Computed values

HSE06 on r2SCAN geometries predicts that Ga on an interstitial site at the Frank sessile partial dislocation of interstitial type in Si [#227] (Burgers vector 1/3⟨111⟩, line along ⟨110⟩, fault plane (111), core structure: 5/7 ring, with every atom fourfold, one defect per 15.4 Å of line) (remark: not checked against measurements) has a most stable charge state (at the core, Fermi level at mid-gap) of 1 e, a most stable charge state (in the bulk, Fermi level at mid-gap) of 1 e and a transition level above the bulk valence band (+1/-1, at the core) of 0.60 eV.